Relaxed structures from a DFT study of Ru substituting for Si at the coincidence interface of C54 TiSi2(001) with Ru(0001)

They can include metastable forms and reference structures, such as a clean host or a free molecule. Learned potentials proposed many of the starting structures, and made any amorphous part.

A periodic cell (Ru49Si55Ti28), relaxed in r2SCAN with the first 24 atoms held:
132
Lattice="9.5153 0 0 4.7153 8.2648 0 -1.969 -2.0813 23.2306" pbc="T T T"
Ru 2.445 -1.379 18.909
Ru 7.202 -1.379 18.909
Ru 4.803 2.753 18.909
Ru 9.56 2.753 18.909
Ru 0.071 0.02 18.952
Ru 4.828 0.02 18.952
Ru 2.451 1.391 18.99
Ru 7.209 1.391 18.99
Ru 2.429 4.152 18.952
Ru 7.186 4.152 18.952
Ru 4.808 5.523 18.99
Ru 9.566 5.523 18.99
Si -0.658 -1.303 20.881
Si 4.1 -1.303 20.881
Si 1.756 -0.006 20.886
Si 6.514 -0.006 20.886
Si 1.7 2.829 20.881
Si 6.458 2.829 20.881
Si 4.114 4.127 20.886
Si 8.872 4.127 20.886
Ti 4.128 1.396 21.057
Ti 8.885 1.396 21.057
Ti 6.485 5.529 21.057
Ti 11.243 5.529 21.057
Si 0.207 0.086 2.021
Si 4.963 0.086 2.025
Ti 2.622 1.481 2.038
Ti 7.378 1.482 2.03
Si 5.037 2.876 2.031
Si 9.791 2.876 2.03
Si 2.563 4.22 2.023
Si 7.321 4.217 2.024
Ti 4.981 5.612 2.029
Ti 9.736 5.613 2.034
Si 7.392 7.01 2.03
Si 12.148 7.008 2.025
Si 3.751 6.269 4.145
Si 3.847 0.799 4.17
Si 8.603 0.806 4.151
Si 1.396 2.144 4.162
Si 6.155 2.143 4.161
Ti 3.795 3.531 4.157
Ti 8.554 3.541 4.163
Si 6.2 4.931 4.16
Si 10.959 4.93 4.156
Si 8.509 6.28 4.164
Ti 6.153 7.669 4.157
Ti 10.915 7.673 4.157
Si 1.488 0.805 6.288
Si 6.246 0.802 6.3
Si 3.785 2.135 6.305
Si 8.542 2.131 6.294
Ti 6.193 3.535 6.295
Ti 10.948 3.537 6.292
Si 3.863 4.936 6.256
Si 8.601 4.947 6.292
Si 6.154 6.264 6.293
Si 10.906 6.277 6.282
Ti 8.567 7.67 6.306
Ti 13.316 7.665 6.257
Si 2.598 0.045 8.417
Si 7.442 0.06 8.376
Ti 9.782 1.475 8.442
Si 7.405 2.868 8.438
Si 4.958 4.166 8.428
Si 9.701 4.162 8.411
Ti 12.151 5.575 8.389
Si 5.028 7.028 8.409
Ti 4.989 1.455 8.461
Si 2.645 2.882 8.453
Ti 7.377 5.601 8.454
Si 9.806 6.992 8.455
Ru 11.841 6.961 10.445
Ti 2.488 1.446 10.523
Ti 7.248 1.417 10.503
Ti 4.816 5.608 10.512
Ti 9.57 5.569 10.532
Si -0.034 0.028 10.644
Si 4.927 0.056 10.724
Si 4.901 2.77 10.682
Si 9.65 2.759 10.672
Si 7.187 4.22 10.67
Si 2.454 4.297 10.698
Si 7.237 6.907 10.671
Ru 1.628 0.006 12.533
Ru 8.758 1.385 12.648
Ru 1.638 2.771 12.596
Ru 6.401 2.771 12.623
Ru 4.018 4.145 12.566
Ru 8.758 4.141 12.562
Ru 3.942 6.914 12.635
Ru 8.742 6.909 12.604
Ru 6.41 0.019 12.703
Ru 4.009 1.393 12.658
Ru 6.358 5.523 12.656
Ru 11.146 5.555 12.676
Ru 0.065 0.01 14.735
Ru 2.42 1.389 14.718
Ru 4.797 2.769 14.748
Ru 9.564 2.764 14.746
Ru 2.424 4.149 14.743
Ru 7.181 4.156 14.749
Ru 4.783 5.518 14.732
Ru 9.538 5.519 14.72
Ru 7.16 6.906 14.744
Ru 4.81 0.022 14.76
Ru 7.2 1.408 14.751
Ru 11.919 6.894 14.779
Ru -0.715 -1.366 16.82
Ru 4.036 -1.371 16.814
Ru 1.657 0.014 16.811
Ru 6.413 0.016 16.821
Ru 4.007 1.387 16.841
Ru 8.781 1.385 16.839
Ru 1.64 2.763 16.811
Ru 6.393 2.772 16.815
Ru 4.014 4.143 16.812
Ru 8.772 4.143 16.809
Ru 6.374 5.52 16.836
Ru 11.128 5.51 16.842
Si 0.582 -1.979 23.146
Si 5.338 -1.98 23.142
Ti 3.004 -0.595 23.101
Ti 7.761 -0.595 23.099
Si 0.669 0.784 23.13
Si 5.427 0.786 23.129
Si 2.937 2.151 23.142
Si 7.696 2.152 23.145
Ti 5.362 3.538 23.1
Ti 10.119 3.538 23.099
Si 3.027 4.917 23.126
Si 7.784 4.917 23.13

A periodic cell (Ru49Si55Ti28), relaxed in r2SCAN with the first 24 atoms held:
132
Lattice="9.5153 0 0 4.7153 8.2648 0 -1.969 -2.0813 23.2306" pbc="T T T"
Ru 2.445 -1.379 18.909
Ru 7.202 -1.379 18.909
Ru 4.803 2.753 18.909
Ru 9.56 2.753 18.909
Ru 0.071 0.02 18.952
Ru 4.828 0.02 18.952
Ru 2.451 1.391 18.99
Ru 7.209 1.391 18.99
Ru 2.429 4.152 18.952
Ru 7.186 4.152 18.952
Ru 4.808 5.523 18.99
Ru 9.566 5.523 18.99
Si -0.658 -1.303 20.881
Si 4.1 -1.303 20.881
Si 1.756 -0.006 20.886
Si 6.514 -0.006 20.886
Si 1.7 2.829 20.881
Si 6.458 2.829 20.881
Si 4.114 4.127 20.886
Si 8.872 4.127 20.886
Ti 4.128 1.396 21.057
Ti 8.885 1.396 21.057
Ti 6.485 5.529 21.057
Ti 11.243 5.529 21.057
Si 0.165 0.09 2.021
Si 4.924 0.089 2.024
Ti 2.581 1.481 2.035
Ti 7.339 1.482 2.026
Si 4.992 2.879 2.026
Si 9.752 2.88 2.028
Si 2.524 4.222 2.024
Si 7.281 4.221 2.016
Ti 4.936 5.617 2.028
Ti 9.697 5.614 2.032
Si 7.354 7.009 2.027
Si 12.109 7.012 2.029
Si 6.108 2.141 4.145
Si 6.156 4.945 4.141
Si 3.794 0.801 4.163
Si 8.553 0.802 4.152
Si 1.349 2.151 4.162
Ti 3.752 3.541 4.157
Ti 8.508 3.54 4.152
Si 10.912 4.938 4.163
Si 3.709 6.28 4.157
Si 8.466 6.28 4.157
Ti 6.11 7.679 4.152
Ti 10.866 7.67 4.163
Ti 6.118 3.544 6.247
Si 1.422 0.814 6.29
Si 6.172 0.814 6.287
Si 3.72 2.14 6.298
Si 8.477 2.14 6.284
Ti 10.883 3.543 6.292
Si 3.772 4.945 6.289
Si 8.535 4.93 6.276
Si 6.056 6.273 6.261
Si 10.833 6.264 6.304
Ti 8.482 7.672 6.294
Ti 13.237 7.678 6.285
Si 2.54 0.055 8.437
Si 7.298 0.055 8.411
Ti 9.715 1.463 8.441
Si 2.595 2.887 8.424
Si 7.308 2.88 8.361
Si 4.945 4.172 8.406
Si 9.652 4.183 8.438
Ti 7.302 5.631 8.392
Si 4.958 7.033 8.417
Si 9.703 7.02 8.441
Ti 4.933 1.457 8.451
Ti 12.066 5.598 8.457
Ti 2.503 1.491 10.527
Ti 7.275 1.495 10.483
Ru 7.318 4.209 10.487
Ti 4.863 5.594 10.508
Ti 9.607 5.599 10.535
Si 0.107 0.107 10.664
Si 4.872 0.118 10.677
Si 9.547 2.832 10.691
Si 5.032 2.877 10.661
Si 2.452 4.247 10.673
Si 7.26 6.86 10.699
Si 12.012 6.924 10.669
Ru 4.019 4.136 12.55
Ru 1.664 0.009 12.55
Ru 6.431 0.015 12.569
Ru 4.03 1.386 12.649
Ru 8.778 1.385 12.65
Ru 1.643 2.779 12.588
Ru 4.008 6.896 12.6
Ru 8.781 6.902 12.623
Ru 6.431 2.775 12.664
Ru 8.765 4.146 12.7
Ru 6.424 5.486 12.662
Ru 11.142 5.516 12.678
Ru 0.082 0.015 14.749
Ru 2.44 1.385 14.714
Ru 7.208 1.377 14.739
Ru 4.815 2.764 14.742
Ru 4.796 5.515 14.714
Ru 7.168 6.896 14.737
Ru 11.937 6.896 14.747
Ru 4.833 0.02 14.75
Ru 9.58 2.754 14.752
Ru 2.443 4.139 14.752
Ru 7.19 4.149 14.787
Ru 9.565 5.535 14.755
Ru -0.709 -1.371 16.809
Ru 4.041 -1.364 16.814
Ru 1.667 0.012 16.811
Ru 6.422 0.007 16.812
Ru 4.018 1.385 16.84
Ru 8.784 1.378 16.842
Ru 1.649 2.758 16.814
Ru 6.399 2.754 16.819
Ru 4.024 4.141 16.813
Ru 8.787 4.141 16.825
Ru 6.376 5.522 16.84
Ru 11.146 5.514 16.839
Si 0.568 -1.978 23.14
Si 5.325 -1.981 23.139
Ti 2.991 -0.595 23.098
Ti 7.747 -0.593 23.099
Si 0.655 0.785 23.133
Si 5.414 0.786 23.129
Si 2.925 2.153 23.138
Si 7.683 2.153 23.139
Ti 5.349 3.538 23.096
Ti 10.106 3.538 23.099
Si 3.014 4.918 23.129
Si 7.771 4.918 23.132

A periodic cell (Ru49Si55Ti28), relaxed in r2SCAN with the first 24 atoms held:
132
Lattice="9.5153 0 0 4.7153 8.2648 0 -1.969 -2.0813 23.2306" pbc="T T T"
Ru 2.445 -1.379 18.909
Ru 7.202 -1.379 18.909
Ru 4.803 2.753 18.909
Ru 9.56 2.753 18.909
Ru 0.071 0.02 18.952
Ru 4.828 0.02 18.952
Ru 2.451 1.391 18.99
Ru 7.209 1.391 18.99
Ru 2.429 4.152 18.952
Ru 7.186 4.152 18.952
Ru 4.808 5.523 18.99
Ru 9.566 5.523 18.99
Si -0.658 -1.303 20.881
Si 4.1 -1.303 20.881
Si 1.756 -0.006 20.886
Si 6.514 -0.006 20.886
Si 1.7 2.829 20.881
Si 6.458 2.829 20.881
Si 4.114 4.127 20.886
Si 8.872 4.127 20.886
Ti 4.128 1.396 21.057
Ti 8.885 1.396 21.057
Ti 6.485 5.529 21.057
Ti 11.243 5.529 21.057
Si 0.219 0.095 2.02
Si 4.983 0.093 2.027
Ti 2.636 1.489 2.027
Ti 7.395 1.489 2.037
Si 5.054 2.884 2.032
Si 9.808 2.885 2.025
Si 2.58 4.226 2.026
Si 7.333 4.227 2.026
Ti 4.996 5.621 2.034
Ti 9.755 5.618 2.031
Si 7.41 7.015 2.014
Si 12.162 7.019 2.035
Si 8.522 6.284 4.143
Ti 6.177 7.674 4.139
Si 3.857 0.825 4.154
Si 8.626 0.811 4.167
Si 6.168 2.143 4.172
Si 1.42 2.154 4.154
Ti 8.572 3.543 4.152
Ti 3.816 3.553 4.162
Si 10.973 4.942 4.162
Si 6.229 4.953 4.165
Si 3.771 6.289 4.16
Ti 10.932 7.679 4.177
Ti 8.623 7.686 6.246
Si 1.471 0.788 6.255
Si 6.304 0.811 6.32
Si 8.552 2.146 6.295
Si 3.832 2.17 6.306
Ti 6.221 3.55 6.29
Ti 10.969 3.545 6.285
Si 3.878 4.961 6.284
Si 8.623 4.957 6.257
Si 6.124 6.315 6.339
Si 10.946 6.268 6.318
Ti 13.353 7.67 6.314
Si 2.734 0.162 8.268
Ti 9.79 1.546 8.44
Si 2.684 2.903 8.445
Si 7.401 2.878 8.44
Si 9.754 4.218 8.393
Si 4.994 4.277 8.389
Ti 7.423 5.588 8.425
Si 9.792 7.04 8.426
Si 7.543 -0.014 8.518
Ti 5.035 1.485 8.459
Ti 12.172 5.611 8.471
Ru 5.397 7.245 8.753
Ti 2.418 1.372 10.452
Ti 7.196 1.49 10.528
Ti 4.779 5.61 10.54
Ti 9.547 5.597 10.484
Si 4.824 0.081 10.666
Si 4.83 2.77 10.685
Si 9.635 2.776 10.694
Si 2.428 4.198 10.672
Si 7.188 4.222 10.674
Si 7.165 6.881 10.693
Si 11.938 6.911 10.709
Si 0.027 0.105 10.778
Ru 1.648 0.04 12.618
Ru 6.389 0.026 12.59
Ru 3.979 1.391 12.644
Ru 1.647 2.761 12.608
Ru 6.38 2.77 12.616
Ru 3.996 4.141 12.581
Ru 8.758 4.156 12.567
Ru 6.354 5.53 12.634
Ru 3.973 6.902 12.632
Ru 8.749 6.896 12.616
Ru 8.741 1.396 12.666
Ru 11.099 5.522 12.659
Ru 2.427 1.399 14.746
Ru 7.174 1.391 14.734
Ru 4.798 2.763 14.748
Ru 9.56 2.771 14.748
Ru 4.782 5.518 14.731
Ru 9.53 5.524 14.73
Ru 7.156 6.892 14.749
Ru 0.058 0.019 14.761
Ru 4.811 0.021 14.751
Ru 7.179 4.147 14.751
Ru 2.412 4.152 14.751
Ru 11.904 6.896 14.759
Ru -0.724 -1.37 16.814
Ru 4.035 -1.37 16.816
Ru 1.656 0.011 16.816
Ru 6.408 0.012 16.816
Ru 4.014 1.385 16.838
Ru 8.769 1.385 16.839
Ru 1.635 2.766 16.816
Ru 6.392 2.764 16.814
Ru 4.01 4.141 16.813
Ru 8.771 4.144 16.812
Ru 6.371 5.516 16.838
Ru 11.124 5.514 16.842
Si 0.589 -1.973 23.141
Si 5.346 -1.973 23.146
Ti 3.011 -0.589 23.101
Ti 7.77 -0.588 23.098
Si 0.677 0.793 23.126
Si 5.434 0.79 23.128
Si 2.946 2.157 23.146
Si 7.703 2.158 23.144
Ti 5.369 3.542 23.096
Ti 10.127 3.546 23.102
Si 3.034 4.923 23.127
Si 7.79 4.923 23.127

A periodic cell (Ru49Si55Ti28), relaxed in r2SCAN with the first 24 atoms held:
132
Lattice="9.5153 0 0 4.7153 8.2648 0 -1.969 -2.0813 23.2306" pbc="T T T"
Ru 2.445 -1.379 18.909
Ru 7.202 -1.379 18.909
Ru 4.803 2.753 18.909
Ru 9.56 2.753 18.909
Ru 0.071 0.02 18.952
Ru 4.828 0.02 18.952
Ru 2.451 1.391 18.99
Ru 7.209 1.391 18.99
Ru 2.429 4.152 18.952
Ru 7.186 4.152 18.952
Ru 4.808 5.523 18.99
Ru 9.566 5.523 18.99
Si -0.658 -1.303 20.881
Si 4.1 -1.303 20.881
Si 1.756 -0.006 20.886
Si 6.514 -0.006 20.886
Si 1.7 2.829 20.881
Si 6.458 2.829 20.881
Si 4.114 4.127 20.886
Si 8.872 4.127 20.886
Ti 4.128 1.396 21.057
Ti 8.885 1.396 21.057
Ti 6.485 5.529 21.057
Ti 11.243 5.529 21.057
Si 0.199 0.087 2.017
Si 4.957 0.083 2.027
Ti 2.615 1.479 2.042
Ti 7.367 1.48 2.033
Si 5.033 2.871 2.04
Si 9.782 2.874 2.031
Si 2.557 4.216 2.027
Si 7.315 4.214 2.025
Ti 4.974 5.61 2.027
Ti 9.729 5.611 2.037
Si 7.387 7.006 2.031
Si 12.141 7.007 2.026
Si 8.59 0.805 4.144
Si 3.744 6.254 4.133
Si 3.842 0.794 4.176
Si 1.382 2.147 4.165
Si 6.142 2.123 4.179
Ti 3.784 3.528 4.167
Ti 8.544 3.542 4.164
Si 6.189 4.925 4.154
Si 10.945 4.931 4.168
Si 8.505 6.284 4.168
Ti 6.144 7.667 4.155
Ti 10.912 7.671 4.166
Ti 13.295 7.644 6.227
Si 1.488 0.802 6.277
Si 3.781 2.13 6.312
Si 8.518 2.114 6.293
Ti 6.184 3.546 6.291
Ti 10.93 3.539 6.296
Si 3.831 4.935 6.289
Si 8.581 4.96 6.295
Si 6.132 6.266 6.287
Si 10.884 6.266 6.301
Ti 8.545 7.669 6.309
Si 6.279 0.748 6.373
Si 2.598 0.035 8.42
Ti 9.815 1.514 8.441
Si 7.392 2.827 8.42
Si 2.657 2.906 8.437
Si 4.958 4.195 8.422
Si 9.676 4.211 8.417
Si 4.99 7.022 8.4
Si 9.961 7.146 8.446
Ru 7.613 0.168 8.543
Ti 5.006 1.486 8.475
Ti 7.336 5.608 8.457
Ti 12.122 5.597 8.456
Ti 2.447 1.463 10.5
Ti 4.859 5.623 10.517
Ti 9.631 5.634 10.505
Ti 7.183 1.487 10.592
Si 12.005 6.988 10.639
Si 0.048 0.118 10.668
Si 4.817 0.117 10.699
Si 4.858 2.801 10.687
Si 9.638 2.829 10.687
Si 7.23 4.247 10.673
Si 2.462 4.26 10.681
Si 7.265 6.928 10.683
Ru 1.652 0.021 12.579
Ru 6.4 0.007 12.589
Ru 1.643 2.763 12.604
Ru 6.387 2.788 12.629
Ru 4.012 4.155 12.575
Ru 8.762 4.159 12.577
Ru 11.116 5.523 12.647
Ru 3.988 6.902 12.596
Ru 8.757 6.896 12.621
Ru 3.991 1.391 12.664
Ru 8.773 1.386 12.654
Ru 6.362 5.517 12.65
Ru 0.064 0.014 14.745
Ru 2.423 1.387 14.733
Ru 7.186 1.391 14.731
Ru 9.565 2.77 14.748
Ru 2.424 4.155 14.749
Ru 4.788 5.52 14.731
Ru 9.546 5.519 14.73
Ru 7.158 6.898 14.749
Ru 11.92 6.895 14.747
Ru 4.82 0.019 14.76
Ru 4.798 2.765 14.754
Ru 7.185 4.156 14.756
Ru -0.718 -1.369 16.814
Ru 4.038 -1.372 16.813
Ru 1.656 0.012 16.816
Ru 6.416 0.009 16.814
Ru 4.013 1.385 16.843
Ru 8.776 1.383 16.835
Ru 1.64 2.765 16.812
Ru 6.395 2.767 16.814
Ru 4.016 4.145 16.814
Ru 8.775 4.143 16.817
Ru 6.374 5.518 16.84
Ru 11.13 5.518 16.84
Si 0.579 -1.98 23.146
Si 5.336 -1.982 23.143
Ti 3.002 -0.597 23.101
Ti 7.758 -0.596 23.098
Si 0.667 0.781 23.132
Si 5.424 0.783 23.129
Si 2.934 2.145 23.145
Si 7.693 2.151 23.145
Ti 5.358 3.536 23.101
Ti 10.117 3.534 23.1
Si 3.023 4.916 23.127
Si 7.782 4.916 23.132

A slab (Ru49Si55Ti28), relaxed in r2SCAN with the first 24 atoms held:
132
Lattice="9.5153 0 0 4.7153 8.2648 0 0 0 34.15" pbc="T T F"
Ru 4.803 2.753 12.722
Ru 9.56 2.753 12.722
Ru 7.16 6.886 12.722
Ru 11.917 6.886 12.722
Ru 0.071 0.02 12.765
Ru 4.828 0.02 12.765
Ru 2.451 1.391 12.802
Ru 7.209 1.391 12.802
Ru 2.429 4.152 12.765
Ru 7.186 4.152 12.765
Ru 4.808 5.523 12.802
Ru 9.566 5.523 12.802
Si 1.7 2.829 14.694
Si 6.458 2.829 14.694
Si 4.114 4.127 14.698
Si 8.872 4.127 14.698
Si 4.057 6.962 14.694
Si 8.815 6.962 14.694
Si 6.471 8.259 14.698
Si 11.229 8.259 14.698
Ti 4.128 1.396 14.869
Ti 8.885 1.396 14.869
Ti 6.485 5.529 14.869
Ti 11.243 5.529 14.869
Ru 1.663 0.003 6.504
Ru 6.421 0.004 6.504
Ru 4.032 1.383 6.506
Ru 8.79 1.383 6.506
Ru 1.649 2.764 6.504
Ru 6.407 2.764 6.504
Ru 4.021 4.136 6.504
Ru 8.778 4.136 6.504
Ru 6.39 5.515 6.506
Ru 11.147 5.515 6.506
Ru 4.007 6.897 6.504
Ru 8.765 6.897 6.504
Ru 0.073 0.011 8.525
Ru 4.831 0.011 8.525
Ru 2.446 1.387 8.524
Ru 7.203 1.387 8.524
Ru 4.816 2.761 8.523
Ru 9.574 2.761 8.523
Ru 2.431 4.144 8.525
Ru 7.188 4.144 8.525
Ru 4.803 5.519 8.525
Ru 9.561 5.519 8.524
Ru 7.174 6.894 8.523
Ru 11.931 6.894 8.523
Ru 1.664 0.004 10.619
Ru 6.421 0.004 10.619
Ru 4.026 1.385 10.639
Ru 8.784 1.385 10.639
Ru 1.638 2.765 10.62
Ru 6.396 2.765 10.62
Ru 4.021 4.136 10.619
Ru 8.779 4.136 10.619
Ru 6.384 5.517 10.639
Ru 11.142 5.517 10.639
Ru 3.996 6.897 10.62
Ru 8.754 6.897 10.62
Si 0.665 0.798 16.947
Si 5.425 0.798 16.946
Ti 5.359 3.551 16.915
Ti 10.117 3.55 16.916
Si 3.024 4.931 16.946
Si 7.782 4.93 16.946
Ti 7.717 7.683 16.916
Ti 12.475 7.683 16.917
Si 2.935 2.164 16.957
Si 7.692 2.163 16.959
Si 5.294 6.297 16.958
Si 10.052 6.296 16.959
Si 3.046 0.811 19.081
Si 7.809 0.81 19.082
Si 5.335 2.154 19.072
Si 10.093 2.152 19.075
Ti 2.992 3.546 19.082
Ti 7.75 3.546 19.085
Si 5.403 4.943 19.079
Si 10.163 4.941 19.08
Si 7.694 6.285 19.075
Si 12.45 6.284 19.075
Ti 5.349 7.678 19.085
Ti 10.108 7.68 19.085
Si 4.165 0.083 21.21
Si 8.922 0.075 21.221
Ti 1.807 1.475 21.22
Ti 6.563 1.475 21.213
Si 4.213 2.874 21.208
Si 8.968 2.867 21.212
Si 6.523 4.218 21.206
Si 11.283 4.215 21.209
Ti 4.167 5.615 21.218
Ti 8.927 5.609 21.213
Si 6.572 7.004 21.215
Si 11.332 7.013 21.214
Ti 4.196 1.482 23.334
Ti 8.957 1.473 23.34
Si 1.826 2.883 23.347
Si 6.594 2.883 23.319
Si 4.133 4.216 23.335
Si 8.914 4.205 23.343
Ti 6.538 5.601 23.343
Ti 11.298 5.616 23.328
Si 8.943 7.017 23.342
Si 1.795 0.059 23.351
Si 6.54 0.08 23.358
Si 4.201 7.007 23.372
Si 2.965 2.142 25.45
Si 7.734 2.161 25.441
Si 0.637 0.766 25.477
Si 5.391 0.857 25.505
Ti 10.119 3.529 25.525
Ti 5.374 3.555 25.492
Si 2.942 4.923 25.456
Si 7.811 4.963 25.462
Si 5.373 6.212 25.539
Si 10.091 6.304 25.46
Ti 7.748 7.677 25.526
Ti 12.462 7.667 25.541
Si 3.095 0.926 27.566
Si 7.713 0.965 27.557
Si 10.105 1.964 27.586
Ti 2.947 3.521 27.586
Ti 7.785 3.54 27.582
Si 10.158 5.131 27.581
Si 7.476 6.086 27.607
Si 12.696 6.062 27.594
Ti 5.334 7.6 27.58
Ti 10.111 7.722 27.551
Si 5.359 2.217 27.749
Ru 5.344 4.734 27.671

A slab (Ru49Si55Ti28), relaxed in r2SCAN with the first 24 atoms held:
132
Lattice="9.5153 0 0 4.7153 8.2648 0 0 0 34.15" pbc="T T F"
Ru 4.803 2.753 12.722
Ru 9.56 2.753 12.722
Ru 7.16 6.886 12.722
Ru 11.917 6.886 12.722
Ru 0.071 0.02 12.765
Ru 4.828 0.02 12.765
Ru 2.451 1.391 12.802
Ru 7.209 1.391 12.802
Ru 2.429 4.152 12.765
Ru 7.186 4.152 12.765
Ru 4.808 5.523 12.802
Ru 9.566 5.523 12.802
Si 1.7 2.829 14.694
Si 6.458 2.829 14.694
Si 4.114 4.127 14.698
Si 8.872 4.127 14.698
Si 4.057 6.962 14.694
Si 8.815 6.962 14.694
Si 6.471 8.259 14.698
Si 11.229 8.259 14.698
Ti 4.128 1.396 14.869
Ti 8.885 1.396 14.869
Ti 6.485 5.529 14.869
Ti 11.243 5.529 14.869
Ru 1.664 0.004 6.504
Ru 6.421 0.004 6.504
Ru 4.032 1.383 6.506
Ru 8.79 1.383 6.506
Ru 1.649 2.765 6.504
Ru 6.407 2.764 6.504
Ru 4.021 4.136 6.504
Ru 8.779 4.136 6.504
Ru 6.39 5.515 6.506
Ru 11.148 5.515 6.506
Ru 4.007 6.897 6.504
Ru 8.765 6.897 6.504
Ru 0.073 0.011 8.525
Ru 4.831 0.011 8.526
Ru 2.446 1.387 8.525
Ru 7.203 1.387 8.524
Ru 4.816 2.761 8.523
Ru 9.574 2.761 8.523
Ru 2.431 4.144 8.525
Ru 7.189 4.144 8.525
Ru 4.803 5.519 8.525
Ru 9.561 5.519 8.525
Ru 7.174 6.894 8.523
Ru 11.932 6.894 8.523
Ru 1.664 0.004 10.619
Ru 6.422 0.004 10.619
Ru 4.026 1.385 10.639
Ru 8.784 1.385 10.638
Ru 1.639 2.765 10.62
Ru 6.397 2.765 10.62
Ru 4.021 4.136 10.62
Ru 8.779 4.136 10.619
Ru 6.384 5.517 10.639
Ru 11.142 5.517 10.639
Ru 3.996 6.897 10.62
Ru 8.754 6.897 10.62
Si 0.665 0.799 16.946
Si 5.424 0.798 16.946
Ti 5.356 3.549 16.914
Ti 10.115 3.552 16.918
Si 3.022 4.93 16.946
Si 7.779 4.932 16.948
Ti 7.715 7.682 16.919
Ti 12.474 7.682 16.914
Si 2.934 2.163 16.957
Si 7.691 2.166 16.956
Si 5.291 6.295 16.957
Si 10.05 6.297 16.958
Si 3.048 0.81 19.085
Si 7.797 0.813 19.074
Si 5.325 2.156 19.082
Si 10.092 2.156 19.078
Ti 2.991 3.544 19.082
Ti 7.746 3.544 19.084
Si 5.404 4.941 19.071
Si 10.157 4.942 19.084
Si 7.69 6.282 19.081
Si 12.448 6.286 19.069
Ti 5.347 7.68 19.082
Ti 10.104 7.68 19.085
Si 4.157 0.085 21.224
Si 8.923 0.098 21.198
Ti 1.806 1.472 21.218
Ti 6.562 1.481 21.215
Si 4.219 2.882 21.227
Si 8.963 2.867 21.219
Si 6.508 4.209 21.208
Si 11.275 4.209 21.204
Ti 4.159 5.596 21.2
Ti 8.923 5.611 21.23
Si 6.56 7.007 21.215
Si 11.329 7.014 21.203
Si 6.511 0.087 23.337
Ti 8.948 1.463 23.344
Si 1.826 2.879 23.343
Ti 6.571 5.594 23.315
Ti 11.305 5.618 23.319
Si 4.173 7.011 23.285
Si 1.821 0.069 23.371
Ti 4.172 1.494 23.363
Si 6.577 2.886 23.355
Si 8.928 4.198 23.354
Si 4.06 4.266 23.444
Si 8.941 7.005 23.368
Si 5.209 6.211 25.3
Ti 12.462 7.687 25.449
Si 0.675 0.703 25.495
Si 5.396 0.86 25.486
Si 7.739 2.114 25.468
Si 2.972 2.351 25.509
Ti 10.116 3.471 25.529
Ti 5.382 3.589 25.54
Si 7.79 4.913 25.456
Si 10.176 6.317 25.484
Ti 7.752 7.695 25.572
Ru 3.014 5.009 25.82
Ti 5.111 7.233 27.514
Si 7.684 0.758 27.633
Si 3.072 1.165 27.648
Ti 8.054 3.463 27.569
Si 10.241 5.138 27.577
Si 7.651 6.052 27.578
Ti 9.909 7.754 27.588
Si 10.044 1.658 27.704
Si 5.538 2.161 27.674
Ti 3.314 3.834 27.81
Si 12.198 6.544 27.895
Si 5.788 4.531 28.123
